| formula | space group | method | volume [Å³ per atom] |
|---|---|---|---|
| Ga2NSb | Cm | PBEsol | 18.6 |